Computed values

Formula  Symmetry  Case  Method  Result
IrPt8  I4/mmm  (001) surface, 5.8 Å film  r²SCAN  mean distance to the nearest neighbour 2.713 Å; distance between the film's outermost nuclei 3.808 Å; shortest distance between two atoms 2.676 Å
SrIrCuO5  C2/c  neutral O vacancy (site 2 of 3), 32-atom cell  r²SCAN  mean outward shift of the defect site's first shell of neighbours 0.227 Å; largest shift of a host atom 0.342 Å